Calculated properties

compound	symmetry	functional	result
Lu₂O₂(SO₄)	C2/c	GGA-PBE	ρ 7.60 g cm⁻³; formation energy with respect to competing phases 35 meV atom⁻¹; cohesive energy 5.95 eV per atom
SrCdSn	P63mc	GGA-PBE	formation energy -0.54 eV per atom